Calculations on NiPdTe₄ in P2/m, monoclinic with DFT (PBEsol) yield a Te–neighbour distance averaged over the 3 closest atoms of 2.645 Å. Calculations on MoReS2Te2 in Cm with PBE+D3(BJ) yield a Te–neighbour distance averaged over the 3 closest atoms of 2.737 Å.